First-principles data

GGA-PBEsol predicts that ScAgSTe [#25] has a Hill-averaged shear modulus G$_{H}$ of 30.91 GPa, a modulus of elasticity (Hill average) of 77.88 GPa, a ν (Hill average) of 0.260, a polycrystalline longitudinal sound velocity of 4.039 km/s, an isotropic aggregate V$_{S}$ of 2.300 km/s and a Debye temperature from elastic constants of 270.8 K.

PET-OMat-S (machine-learned potential) gives Ru3CoTiSi10 [R3m] a Hill-averaged shear modulus G$_{H}$ of 47.70 GPa, a modulus of elasticity (Hill average) of 129.2 GPa, an elastic constant C$_{11}$ of 185.6 GPa, an elastic constant C$_{12}$ of 134.3 GPa, an elastic constant C$_{13}$ of 105.5 GPa and an elastic constant C$_{33}$ of 278.6 GPa.

MACE-MPA-0 (machine-learned potential) predicts that FeCr$_{2}$S$_{2}$Se$_{2}$ [#12] has a Hill-averaged shear modulus G$_{H}$ of 33.21 GPa and a modulus of elasticity (Hill average) of 81.18 GPa.

MACE-MPA-0 (machine-learned potential) gives CuPt-ordered Ga$_{2}$PAs a Hill-averaged shear modulus G$_{H}$ of 40.27 GPa, a modulus of elasticity (Hill average) of 102.4 GPa, an elastic constant C$_{11}$ of 134.7 GPa, an elastic constant C$_{12}$ of 48.31 GPa, an elastic constant C$_{13}$ of 41.31 GPa and an elastic constant C$_{33}$ of 139.6 GPa.

r2SCAN meta-GGA predicts that YSc$_{2}$AlN$_{4}$ [#10] has a Hill-averaged shear modulus G$_{H}$ of 136.6 GPa, a modulus of elasticity (Hill average) of 334.3 GPa, a ν (Hill average) of 0.223, a polycrystalline longitudinal sound velocity of 9.054 km/s and an isotropic aggregate V$_{S}$ of 5.403 km/s.

PET-MAD-S 1.6 (machine-learned potential) predicts that Bi2O2Te [I4/mmm] has a Hill-averaged shear modulus G$_{H}$ of 34.36 GPa, a modulus of elasticity (Hill average) of 88.97 GPa, an elastic constant C$_{11}$ of 146.5 GPa, an elastic constant C$_{12}$ of 60.65 GPa, an elastic constant C$_{13}$ of 40.60 GPa and an elastic constant C$_{33}$ of 95.17 GPa.

r2SCAN meta-GGA gives K$_{3}$NaTe$_{2}$O$_{8}$ [#164] a Hill-averaged shear modulus G$_{H}$ of 15.59 GPa, a modulus of elasticity (Hill average) of 40.11 GPa, an elastic constant C$_{11}$ of 53.63 GPa, an elastic constant C$_{12}$ of 20.75 GPa and an elastic constant C$_{13}$ of 11.77 GPa.

PET-OMat-S (machine-learned potential) gives HfTiVN3 [I4mm] a Hill-averaged shear modulus G$_{H}$ of 135.8 GPa, a modulus of elasticity (Hill average) of 344.7 GPa, an elastic constant C$_{11}$ of 461.2 GPa, an elastic constant C$_{12}$ of 206.1 GPa, an elastic constant C$_{13}$ of 108.6 GPa and an elastic constant C$_{33}$ of 473.2 GPa.

DFT-LDA predicts that SnGeBi$_{2}$Te$_{5}$ [#160] has a Hill-averaged shear modulus G$_{H}$ of 16.99 GPa, a modulus of elasticity (Hill average) of 44.19 GPa, an elastic constant C$_{11}$ of 69.44 GPa, an elastic constant C$_{12}$ of 26.51 GPa, an elastic constant C$_{13}$ of 23.39 GPa and an elastic constant C$_{33}$ of 51.36 GPa.

PET-OMat-S (machine-learned potential) gives YSc$_{2}$Al$_{3}$N$_{6}$ [#8] a Hill-averaged shear modulus G$_{H}$ of 102.1 GPa, a modulus of elasticity (Hill average) of 254.6 GPa, a ν (Hill average) of 0.246, a polycrystalline longitudinal sound velocity of 8.242 km/s, an isotropic aggregate V$_{S}$ of 4.782 km/s and a Debye temperature from elastic constants of 718.1 K.

GGA-PBEsol predicts that Li$_{2}$PdAl [#216] has a Hill-averaged shear modulus G$_{H}$ of 34.27 GPa, a modulus of elasticity (Hill average) of 89.08 GPa, an elastic constant C$_{11}$ of 96.47 GPa, an elastic constant C$_{12}$ of 62.97 GPa, an elastic constant C$_{44}$ of 55.12 GPa and a ν (Hill average) of 0.300.

EAM (force field) gives body-centered cubic tantalum a Hill-averaged shear modulus G$_{H}$ of 68.18 GPa, a modulus of elasticity (Hill average) of 182.9 GPa, an elastic constant C$_{11}$ of 261.0 GPa, an elastic constant C$_{12}$ of 158.1 GPa, an elastic constant C$_{44}$ of 82.34 GPa and a ν (Hill average) of 0.342. In the lab, it shows a shear modulus of 69.2 GPa (bcc), a Young's modulus of 185.7 GPa (bcc), a C11 of 266 GPa (bcc, 298 K), a C12 of 154.5 GPa (bcc, 298 K), a C44 of 82.55 GPa (cubic, single crystal, 298 K) and a Poisson's ratio of 0.35 (bcc, soft annealed).

MACE-MPA-0 (machine-learned potential) predicts that Cu$_{3}$PO$_{4}$F$_{3}$ [#146] has a Hill-averaged shear modulus G$_{H}$ of 10.00 GPa, a modulus of elasticity (Hill average) of 27.13 GPa, an elastic constant C$_{11}$ of 44.15 GPa, an elastic constant C$_{12}$ of 18.66 GPa, an elastic constant C$_{13}$ of 22.55 GPa and an elastic constant C$_{33}$ of 79.03 GPa.

GGA-PBEsol gives NaMgSb [#129] (at the lattice parameters of NaMgBi) a Hill-averaged shear modulus G$_{H}$ of 14.40 GPa, a modulus of elasticity (Hill average) of 35.72 GPa, an elastic constant C$_{11}$ of 56.57 GPa, an elastic constant C$_{12}$ of 2.91 GPa and an elastic constant C$_{13}$ of 11.29 GPa.

PET-OMat-S (machine-learned potential) gives YbMnO$_{2}$ [#166] (remark: not the ground state) a Hill-averaged shear modulus G$_{H}$ of 46.16 GPa, a modulus of elasticity (Hill average) of 121.4 GPa, an elastic constant C$_{11}$ of 207.2 GPa, an elastic constant C$_{12}$ of 101.8 GPa, an elastic constant C$_{13}$ of 57.19 GPa and an elastic constant C$_{33}$ of 160.7 GPa.

PET-OMat-S (machine-learned potential) gives SnCSi$_{14}$ [#111] a Hill-averaged shear modulus G$_{H}$ of 56.78 GPa, a modulus of elasticity (Hill average) of 140.6 GPa, an elastic constant C$_{11}$ of 148.5 GPa, an elastic constant C$_{12}$ of 59.24 GPa, an elastic constant C$_{13}$ of 62.00 GPa and an elastic constant C$_{33}$ of 141.0 GPa.

r2SCAN meta-GGA predicts that MgZnO2 [P3m1] has a Hill-averaged shear modulus G$_{H}$ of 46.31 GPa, a modulus of elasticity (Hill average) of 124.8 GPa and a ΔE relative to Pmn21 of 0.44 meV/atom.

MACE-MPA-0 (machine-learned potential) predicts that GdYO2 [R3m] has a Hill-averaged shear modulus G$_{H}$ of 30.00 GPa, a modulus of elasticity (Hill average) of 80.33 GPa, an elastic constant C$_{11}$ of 135.4 GPa, an elastic constant C$_{12}$ of 77.33 GPa, an elastic constant C$_{13}$ of 50.15 GPa and an elastic constant C$_{33}$ of 126.9 GPa.

PET-OMat-S (machine-learned potential) predicts that Cd3PSb [Cmme] has a Hill-averaged shear modulus G$_{H}$ of 10.94 GPa and a modulus of elasticity (Hill average) of 30.15 GPa.

PET-OMAD-S (machine-learned potential) predicts that MgCd2ZnTe4 [Pm] has a Hill-averaged shear modulus G$_{H}$ of 14.83 GPa, a modulus of elasticity (Hill average) of 39.68 GPa, a ν (Hill average) of 0.338, a polycrystalline longitudinal sound velocity of 3.384 km/s, an isotropic aggregate V$_{S}$ of 1.675 km/s and a Debye temperature from elastic constants of 175.6 K.

PET-MAD-S 1.6 (machine-learned potential) gives Ag$_{2}$CuSn [#187] a Hill-averaged shear modulus G$_{H}$ of 18.08 GPa, a modulus of elasticity (Hill average) of 50.53 GPa, an elastic constant C$_{11}$ of 103.7 GPa, an elastic constant C$_{12}$ of 74.31 GPa, an elastic constant C$_{13}$ of 66.39 GPa and an elastic constant C$_{33}$ of 119.4 GPa.

PET-MAD-S 1.6 (machine-learned potential) predicts that Ti5WC3 [Cm] has a Hill-averaged shear modulus G$_{H}$ of 67.14 GPa and a modulus of elasticity (Hill average) of 177.8 GPa.

PET-OMat-S (machine-learned potential) predicts that SnGe$_{3}$Si$_{2}$N$_{8}$ [#6] has a Hill-averaged shear modulus G$_{H}$ of 72.74 GPa, a modulus of elasticity (Hill average) of 185.9 GPa, a ν (Hill average) of 0.278, an empirical-model Hv of 10.98 GPa, a polycrystalline longitudinal sound velocity of 7.042 km/s and an isotropic aggregate V$_{S}$ of 3.906 km/s.

EAM (force field) gives PtAgCu$_{2}$ [#160] a Hill-averaged shear modulus G$_{H}$ of 40.20 GPa, a modulus of elasticity (Hill average) of 110.2 GPa, an elastic constant C$_{11}$ of 228.4 GPa, an elastic constant C$_{12}$ of 124.4 GPa, an elastic constant C$_{13}$ of 93.68 GPa and an elastic constant C$_{33}$ of 202.1 GPa.